Simulation summary

When a (0001)-oriented slab of Si3N4 (trisilicon tetranitride) (about 7 Å thick) is calculated with PBE+D3(BJ), the theoretical band gap is 1.91 eV.